First-principles data

| crystal | system | theory | remark | Si 2p3/2 core-level binding energy (CLBE, from the surface's pre-adsorption vacuum level, aligned to one measured peak) [eV] | Si 2p3/2 core-level shift with respect to the substrate line [eV] |
|---|---|---|---|---|---|
| H-covered Si(100)-p(2×1) with all dimers doubly occupied (one H per dimer Si) | surface Si atom (bonded to H and Si, and to 2 O of the adsorbate; 1.2 Å above the adsorbate-free surface's top heavy atom) beside reacted RuO4 (split into O2Ru (on Si) and 2 × O (on Si)), coverage 0.85 per nm² | HSE06 ΔSCF on r2SCAN+rVV10 geometries | its lab check passed, but had no case like this; other products may be lower | 105.63 | 1.71 |